[r²SCAN+U] NaCoO2 [P63/mmc], temperature: 300: r2SCAN+U BTE phonon MFP at 50% thermal conductivity accumulation at 300 K = 42.8 nm